Calculated properties

Task: estimate the GGA-PBEsol result for trigonal MgCdSSe (space group No. 156).
Answer: average volume per atom 25.3 Å3/atom

Task: estimate the r²SCAN result for a (11-20)-oriented surface of rhombohedral CsSbF6 (space group No. 148) (thickness t = 3.8 Å).
Answer: ionization potential 9.81 eV

Q: What does rSCAN give for a (0 1 0)-oriented surface of orthorhombic TiSiO4 (space group No. 65) (thickness t = 12.7 Å)?
A: The ionization potential is 8.10 eV.

Q: What does PW91 give for YSc5N6 (space group C2/m) (remark: doubtful: it includes the strain energy of another functional's geometry)?
A: The E_f is -1.89 eV atom⁻¹.